DFT results

[r²SCAN] O vacancy whose neighbors include 2 N in place of 2 O, near the interface of a-HfO2 on a-In2O3, 2.0 Å into the amorphous HfO2 from interface 1 (remark: one site in one model; a nearby site is lower; a lower state of another sort isn't counted; includes a wider rearrangement of the stack; an unsure charge correction; the same calculation in HSE06 missed its lab check): transition level above valence band of amorphous In2O3 (+4/+3) = 0.53 eV
[r²SCAN with a full core hole] In-Ga-Zn oxide (amorphous, 1:3:6 metal atomic ratio), O atom (of those within 4 Å) whose 1s level changes most at an O vacancy (charge +2) (remark: such values missed their lab check; a learned potential made the glass; some sites aren't minima in HSE06; some sites include a lasting rearrangement of the glass): scatter (1σ) of the shift of the centroid of the O K-edge absorption (over 17 sites) = 0.27 eV, shift of the centroid of the O K-edge absorption (relative to the same atom without the defect, mean over the 3 sites where it's bonded to 2 Ga and 1 Zn) = -0.18 eV, shift of the centroid of the O K-edge absorption (relative to the same atom without the defect, mean over the 3 sites where it's bonded to 1 In, 1 Ga and 1 Zn) = 0.00 eV, shift of the centroid of the O K-edge absorption (relative to the same atom without the defect, mean over the 4 sites where it's bonded to 1 In, 1 Ga and 2 Zn) = 0.06 eV
[transition-state theory on HSE06-D3(BJ)//r²SCAN+rVV10] amorphous SiO2 film surface with an areal OH density of 4.1/nm², reaction O-[C4H12NSi]* + Ta(NMe2)5 → O-Ta(NMe2)4* + [C4H12NSi]NMe2 (Ta(NMe2)5 = pentakis(dimethylamido)tantalum) at a full inhibitor layer of bis(dimethylamino)dimethylsilane (bound by SiMe2(NMe2)2 + H* → SiC4H12N* + C2H7N; 2.1 per nm²), 1.45 nm² cell, gas at 10 Pa (remark: not checked against measurements; a higher saddle may lie on the way; an unconfirmed saddle; one patch of a glass that a learned potential made; the slab has a lower form; with estimated vibrations): log10 of the rate constant of the reaction from the adsorbed state in s⁻¹ (250 °C) = -25.2
[LAK on r²SCAN geometries] amorphous InGaZnO4, O atom (bonded to 1 Ga and 2 Zn; 2.68 Å from the defect) at an O vacancy holding one H (charge -1; as H on metal; the missing O was bonded to 1 Ga and 2 Zn; nearest metals Zn at 1.9 Å, Ga at 2.0 Å, Zn at 2.1 Å, Ga at 2.6 Å and Zn at 2.9 Å) (remark: such values missed their lab check; a learned potential made the glass; metals trap two of the electrons, and in HSE06 such forms are almost never as stable as charge +1; includes a lasting rearrangement of the glass): quadrupole coupling C_Q of ¹⁷O = 4.65 MHz
[PBE0-D3(BJ)//ωB97X-D3(BJ)] Zn(SiH3)⁻ + H dissociation channel of electron attachment to an isolated ZnH(SiH3) molecule (remark: not checked against measurements): thermochemical threshold energy at 0 K = 1.82 eV
[r²SCAN] H interstitial in a TiN(001)/amorphous SiO2/TiN(001) stack containing 1.7 additional O per nm², 8.0 Å from the electrode's outer plane at interface 1, in the amorphous SiO2, 8.6×10¹³ per cm² (remark: one site in one model): charge state at the electrode's Fermi level = -1 e, number of Bader electrons that the electrode gains from the defect = -0.48, Bader charge of the H atom = -0.71 e, length of the H atom's shortest bond, to Si = 1.47 Å
[r²SCAN] amorphous Ga2O3, Ga atom (bonded to 4 O; to 5 O without the defect; 3.67 Å from the defect) at an O vacancy holding one H (charge +1; as H on metal; the missing O was bonded to 3 Ga; nearest metals Ga at 1.7 Å, Ga at 1.9 Å, Ga at 2.1 Å, Ga at 3.3 Å and Ga at 3.4 Å) (remark: not checked against measurements; a learned potential made the glass; without the cell's charged background, about 0.2 eV higher per unit of positive charge; with the core hole its sign may differ): initial-state Ga 1s binding-energy shift (relative to its element's mean in the defect-free film) = 0.21 eV, initial-state Ga 1s binding-energy shift (relative to the same atom without the defect) = 0.44 eV
[optB88-vdW//r²SCAN+rVV10] bare platinum(111), reaction MoCl5 → MoCl4* + Cl* at a full inhibitor layer of acetic acid (bound by AcOH → C2H3O2* + ½ H2; 7.2 per nm²), less one molecule per cell,, 1.67 nm² cell (remark: not checked against measurements; the inhibitors move aside, over an unknown barrier): transition-state energy (relative to the separated reactants) = 0.22 eV, shift of the transition-state energy by the inhibitor (inhibited less uninhibited surface, each at its best site) = 2.56 eV, reaction energy (from the separated reactants to the adsorbed products) = 0.18 eV
[PBE0-D3(BJ)//ωB97X-D3(BJ)] WF3Cl⁻ + F dissociation channel of electron attachment to an isolated WF4Cl molecule (remark: not checked against measurements): thermochemical threshold energy at 0 K = 2.60 eV
[PBE0-D3(BJ)] gaseous SnHI3: dipole moment = 1.00 D, HOMO energy = -7.81 eV, calculated HOMO-LUMO gap = 4.90 eV, zero-point energy = 22.8 kJ/mol, standard entropy at 298 K = 393 J/(mol K), harmonic wavenumber of the strongest infrared band = 537 cm-1
[GGA-PBEsol] molybdenum in #229, F interstitial at a ⟨100⟩ edge dislocation, Burgers vector ⟨100⟩, line along ⟨011⟩, glide plane (011), one defect per 8.9 Å of line: distance from F to its nearest atom (at the core) = 2.16 Å, Löwdin charge of F (at the core) = -0.41 e, distance of its best site from the core's centre = 1.8 Å, excess Voronoi volume of its best site in the clean core = 13.5 %
[r²SCAN on HSE06 geometries] β-silicon nitride in #176, interstitial tantalum atom, charge +2, spin 3/2, about S6 symmetry, nucleus: Si with 4 N at 1.70 to 1.78 Å, 2.85 Å from the atom with the most spin, mean of 6 alike: net spin on the atom (in its Voronoi cell) = 0.027 electrons
[GGA-PBEsol] Ti adatom on the Si/Ti-terminated (001) surface of FeB-type TiSi, ideal cut, lowest-energy termination (remark: the same calculation in r2SCAN missed its lab check on pure metals' adatoms; its lowest form is Ti on Si's site plus Si adatom; uses lower magnetic states in which it wasn't relaxed; this ideal face wouldn't be stable in equilibrium): migration barrier (along [010]) = 0.48 eV, activation energy of diffusion, formation plus migration (along [010], stoichiometric crystal at 300 °C) = 2.05 eV, migration barrier counted from the lowest metastable state on its path (along [010]) = 0.30 eV
[ωB97M-V/SMD//B3LYP-D4] the transition state in the aqueous cleavage of the Si-H bond of SiH2(SiH3)-H (a cluster model of silicon) by HF, 3 further explicit waters, etchant at 1 mol/L, direct path with no adduct; at this point: Si-F forms, Si-H breaks and 4 H transfers: Si-H Wiberg bond order (bond to the leaving group) = 0.46, intrinsic atomic orbital charge on the central Si = 0.69 e, intrinsic atomic orbital charge on the leaving H = -0.28 e, Si-F Wiberg bond order (forming bond) = 0.39
[DD-RSH-CAM] 2H-tungsten disulphide in #194, lithium-on-tungsten substitution: zero phonon line (hole capture at charge -2) = 1.02 eV, relaxation energy (hole capture at charge -2) = 0.04 eV, emission peak if radiative (hole capture at charge -2) = 0.98 eV, emission width at 300 K (hole capture at charge -2) = 0.11 eV
[r²SCAN+rVV10//rev-vdW-DF2] reaction SiH3Cl* → SiH2Cl* + H* on Si-terminated CoSi2(111) precovered with 5.4 SiCl per nm², 1.12 nm² cell (remark: the same calculation in rev-vdW-DF2 missed its lab check on clean surfaces' barriers; any barrier to entering the layer is left out; DFT didn't follow the whole path): energy of the transition state relative to the gas-phase reactant = 0.19 eV
[r²SCAN+rVV10] Hf-alloyed anatase TiO2 with 1 Hf on the Ti sublattice per 16 formula units, stress-free, space group P-4m2, the ideal anatase cell's axes a ≤ b (remark: this method missed its lab check): soft-mode frequency along a = 236 cm-1, soft-mode frequency along b = 236 cm-1, soft-mode frequency along c = 327 cm-1, soft-mode share of the ionic permittivity along a = 0.65, soft-mode share of the ionic permittivity along b = 0.65, soft-mode share of the ionic permittivity along c = 0.36
[ωB97M-V//ωB97X-D3(BJ)] gaseous IrF6, name: iridium hexafluoride (remark: not checked against measurements; far from the other functionals; includes a large, rough spin-orbit shift): vertical electron affinity = 5.74 eV, anion vertical detachment energy = 6.36 eV
[PBEsol on HSE06 geometries] 4H-silicon carbide in #186, defect pair of a germanium-on-silicon substitution and an interstitial hydrogen atom, 4H polytype, charge 0, spin 1/2, on the quasi-cubic site of Si, about Cs symmetry, nucleus: Si with 4 C at 1.89 to 1.91 Å and 1 H at 1.93 Å, 1.93 Å from the atom with the most spin (remark: this charge is never the stable one): net spin on the atom (in its Voronoi cell) = 0.019 electrons
[r²SCAN+rVV10] Al2O3 in the amorphous state, one H2O molecule, at one cell's lowest site, centred 1.59 Å from the nearest atom of the undisturbed glass, closest contact H to O 1.64 Å (remark: not checked against measurements; a learned potential made the glass; bonds of the glass change; for the intact gas, which may also react with the glass): solution energy (from the free gas, negative if bound) = -1.22 eV, zero-point correction to the solution energy = 0.13 eV
[HSE06+rVV10 on r²SCAN+rVV10 geometries] single Ag atom on freestanding 1H-MoSe2 monolayer with two adjacent Se column vacancies (four Se atoms missing), where it lands, in a periodic sheet of 77 atoms: highest filled level relative to the vacuum (on the atom's side) = -5.52 eV, lowest empty level relative to the vacuum (on the atom's side) = -4.77 eV
[harmonic transition-state theory on r²SCAN+rVV10//rev-vdW-DF2] the reaction Hf(HN(CH3)2)(NH)* → Hf(NH)* + HN(CH3)2* on Hf/N-terminated HfN(100) (remark: the same calculation in rev-vdW-DF2 missed its lab check on barriers; the program warned about an electronic state): log10 of the forward rate constant in s⁻¹ (200 °C) = 3.5, log10 of the forward rate constant in s⁻¹ (300 °C) = 5.1, log10 of the forward rate constant in s⁻¹ (400 °C) = 6.2, log10 of the backward rate constant in s⁻¹ (300 °C, per site at unit coverages) = 6.7
[a collision-limit estimate on PBE0-D3(BJ)] the gas-phase reaction Co(hfac)2 → Co(hfac) + hfac, hfac: hexafluoroacetylacetonato (remark: not checked against measurements): log10 of an upper bound on the high-pressure rate constant in s⁻¹ (200 °C) = -28.7, log10 of an upper bound on the high-pressure rate constant in s⁻¹ (300 °C) = -19.9, log10 of an upper bound on the high-pressure rate constant in s⁻¹ (400 °C) = -13.8
[transition-state theory on HSE06-D3(BJ)//r²SCAN+rVV10] amorphous Ta2O5 with 4.7 OH per nm², carrying the product of MoCl5 → MoCl4* + Cl* (with one of the surface's O pulled off it and onto the Mo in the product's settled form), reaction MoOCl4* + H2 → MoHOCl3* + HCl, 1.27 nm² cell, gas at 10 Pa (remark: not checked against measurements; one patch of a glass that a learned potential made; the precursor's own reaction is doubtful; the reference surface relaxed to a lower form; the slab has a lower form): log10 of the net rate per site in s⁻¹, ignoring competing reactions (150 °C) = -10.9, log10 of the net rate per site in s⁻¹, ignoring competing reactions (250 °C) = -8.4, log10 of the net rate per site in s⁻¹, ignoring competing reactions (350 °C) = -6.7, log10 of the net rate per site in s⁻¹, ignoring competing reactions (450 °C) = -5.4
[transition-state theory on r²SCAN+rVV10] clean TiN(100), reaction [C6H6N]* + Ru(EtCp)2 → EtCp* + [C6H6N]Ru(EtCp) (Ru(EtCp)2 = bis(ethylcyclopentadienyl)ruthenium) at a full inhibitor layer of aniline (bound by aniline → C6H6N* + ½ H2; 4.5 per nm²), 1.78 nm² cell, gas at 10 Pa (remark: not checked against measurements; from a constrained structure, not a true saddle; with estimated vibrations): log10 of the prefactor of the reaction from the adsorbed state in s⁻¹ (250 °C) = 13.5, log10 of the rate constant of the reaction from the adsorbed state in s⁻¹ (250 °C) = -51.2
[PBE0-D3(BJ)//ωB97X-D3(BJ)] Br⁺ fragment ion production via e⁻ + SnH2Br → SnH2 + Br⁺ + 2e⁻ in the gas phase (remark: not checked against measurements): thermochemical threshold energy at 0 K = 14.18 eV
[r²SCAN-D4//ωB97X-D3(BJ)] gas-phase dissociative ionization e⁻ + SnCl(OMe) → SnCl⁺ + OCH3 + 2 e⁻ (remark: not checked against measurements): thermochemical threshold energy at 0 K = 10.54 eV
[r²SCAN+rVV10] t-ZrO2:Zn (P42/nmc) with 3.12% Zn on the cation sublattice and 1.56% charge-compensating V_O on the O sublattice, clamped to the polar phase's (111) plane at +2% biaxial strain, in its own lowest orientation, one quasi-random Zr31ZnO63 cell (remark: not checked against measurements; the tetragonal cell is distorted, and is tetragonal only on average): mean optical permittivity = 4.99
[harmonic transition-state theory on optB88-vdW//rev-vdW-DF2] SiCl2F* ⟶ SiClF* + Cl* at the Ni-terminated (100) facet of δ-phase Ni2Si (lattice constants b < a < c) (remark: the same calculation in rev-vdW-DF2 missed its lab check on barriers; only an estimate, as no saddle converged): log10 of the forward rate constant in s⁻¹ (200 °C) = 7.9, log10 of the forward rate constant in s⁻¹ (300 °C) = 8.7, log10 of the forward rate constant in s⁻¹ (400 °C) = 9.3, log10 of the backward rate constant in s⁻¹ (300 °C, per site at unit coverages) = 8.5
[PBEsol + non-self-consistent spin-orbit coupling on rescaled r²SCAN geometries] MoSi2 in I4/mmm, free-standing 1.36 nm thick (110) film, 6 atomic layers, 300 K, current along [1-10] (remark: not checked against measurements): ballistic conductance per width (Fermi level shifted by -0.2 eV) = 5.14 G₀/nm, ballistic conductance per width (Fermi level shifted by -0.1 eV) = 4.25 G₀/nm, ballistic conductance per width (Fermi level shifted by +0.1 eV) = 7.98 G₀/nm, ballistic conductance per width (Fermi level shifted by +0.2 eV) = 8.89 G₀/nm
[PBE0-D3(BJ)/SMD//B3LYP-D4] hydrolysis of Ti(OH)3–OTi(OH)3 (a cluster mimicking TiO2) at the Ti–O bond promoted by NH3(aq), 3 further explicit waters, etchant at 1 mol/L, hydrolysis (remark: this method missed its lab check; includes the metal's uptake of water; the metal may hold too few waters; forms with a further bridge, which can be much lower, were left out): Gibbs energy of the reactant complex relative to the separated reactants (25 °C) = -17.1 kJ/mol, Gibbs energy of the transition state relative to the separated reactants (Ti-O breaks, 25 °C) = 27.9 kJ/mol, Gibbs energy of the product complex relative to the separated reactants (25 °C) = 4.1 kJ/mol
[rev-vdW-DF2] CH2NH2* → CH2NH* + H* on Al/Ir-terminated IrAl(110): N-H distance in the transition state (breaking bond) = 1.58 Å, magnitude of the transition state's imaginary frequency (rigid slab) = 714 cm-1, net Bader charge on the adsorbate in the transition state = -0.68 e, zero-point correction to the forward barrier = -0.24 eV